Calculated properties

[HSE] baddeleyite-type hafnium(IV) oxide, substitutional Lu impurity at the Hf site adjacent to a substitutional Ta impurity at the Hf site (Lu_{Hf}–Ta_{Hf}), charge -1, spin 1/2, about C1 symmetry, nucleus: Ta with 7 O at 2.00 to 2.24 Å, part of the defect and with the most spin (remark: transition-metal guests' couplings missed their lab check; much of the isotropic part may be the PAW potential's error; the PAW potential made test molecules' isotropic parts too large; the orbital term is left out, and may be large; the isotropic part lacks core polarization; in a test radical the isotropic part was over 25% off the all-electron value): principal ¹⁸¹Ta hyperfine value (smallest in size) = -337 MHz, principal ¹⁸¹Ta hyperfine value (middle in size) = -449 MHz, principal ¹⁸¹Ta hyperfine value (largest in size) = -604 MHz
[HSE] monoclinic zirconium(IV) oxide in #14, substitutional Cl impurity at the O site adjacent to a substitutional Ta impurity at the Zr site (Cl_{O}–Ta_{Zr}), charge -1, spin 1/2, on the O site with 3 Zr at a mean 2.09 Å, about C1 symmetry, nucleus: Ta with 6 O at 2.09 to 2.32 Å and 1 Cl at 2.39 Å, part of the defect and with the most spin (remark: transition-metal guests' couplings missed their lab check; this charge is never the stable one; much of the isotropic part may be the PAW potential's error; the PAW potential made test molecules' isotropic parts too large; the orbital term is left out, and may be large; the isotropic part lacks core polarization; in a test radical the isotropic part was over 25% off the all-electron value): principal ¹⁸¹Ta hyperfine value (smallest in size) = -390 MHz, principal ¹⁸¹Ta hyperfine value (middle in size) = -440 MHz, principal ¹⁸¹Ta hyperfine value (largest in size) = -571 MHz